When Mo thermal ALD on Mo(110) with Mo(C$_6$H$_6$)$_2$ as the precursor and NH$_3$ as the co-reactant (doses: 10 Pa for 2 s then 100 Pa for 10 s, with 5 s purges) is calculated with a mean-field microkinetic model on r²SCAN+rVV10//rev-vdW-DF2 (worse than guessing on published processes) (remark: this model missed its lab check; the model has no sink for the precursor's carbon, so any that stays limits growth; no growth of Mo, with solid C favoured; that may be false, as this functional puts deposition too far uphill), the net GPC (Mo, 300 °C) is 0.00 atoms/nm².